Simulation summary

DFT (PBEsol) gives ordered Sc₀.₅Al₀.₅N (space group C2/m) a calculated band gap of 0.71 eV.